Computed values

PBEsol run on Mo (Im-3m), atomic F adsorbate on the (110)-oriented surface, unreconstructed vicinal (5 4 -1) surface, steps along [1-11], terrace width 11.5 Å, one F per 8.1 Å of step length, F at a step site, bound to 2 step-edge Mo (remark: not checked against measurements) finished: energy relative to the most stable terrace site = -0.66 eV